Simulation summary

rev-vdW-DF2 gives Mg2SnGeS6 (R3) a mean atomic volume of 20.1 Å3/atom. r2SCAN gives La3Ta2N5O2 (I4/mmm) an E_form of -2.20 eV atom⁻¹. PBEsol predicts that PdNi5 (C2/m) (on the lattice of FeNi5) has a magnetic moment of 0.57 μB/atom. TPSS predicts that Hf2ZrTiO8 (C2/m) (+0.5% biaxial strain in the (001) plane) has a calculated bandgap energy of 2.66 eV. r2SCAN predicts that Ga3BN2P2 (P3m1) (at 9 GPa) has a volume change of -6.423 %. r2SCAN gives CsMnFeO6 (P312) a maximum local spin moment of 2.423 Bohr magnetons and an energy relative to the P-31m ordering of 0.235 meV/atom. rMS-RPBEl gives Ba3FeSb2O6 (P-3m1) a magnetic moment of 0.35 μB/atom. BEEF-vdW predicts that hematophanite-type Pb4Fe3O8Br (at 3 GPa) has a mean atomic volume of 14.9 Å3/atom. vdW-DF-cx gives CoPtIr2Si4 (Pm) a mean density of states in a window of roughly ±0.2 eV centred on EF of 0.251 states/eV per atom. MACE-MPA-0 (machine-learned potential) gives BaAu2Si (R3m) a compression modulus of 59 GPa. MS-B86bl gives Pt2Ni3Pb4 (P3m1) (-1.5% biaxial strain in the (0001) plane) a mean density of states in a window of roughly ±0.2 eV centred on EF of 0.511 states/eV per atom. SevenNet-l3i5 (machine-learned potential) gives AgKMnTe2 (I-4m2) an E_form of -0.48 eV atom⁻¹.